- In3NP2 [#8], As on the N site (site 2 of 2), substitution level 1/6: SCAN+rVV10 (remark: doubtful: it includes the strain energy of another functional's geometry) substitution energy -0.71 eV
- SnIr [#164], W on the Sn site, substitution level 1/18: SOGGA11 (remark: doubtful: it includes the strain energy of another functional's geometry) substitution energy 0.95 eV
- Ti3C2Si [#194], Zn on the Ti site (6-fold site), substitution level 1/24: rMS-RPBEl (remark: doubtful: it includes the strain energy of another functional's geometry) substitution energy 5.28 eV
- ordered Zr0.5Ti0.5Fe [#123], vanadium on the Ti site, substitution level 1/8: MACE-MPA-0 (machine-learned potential) substitution energy 0.54 eV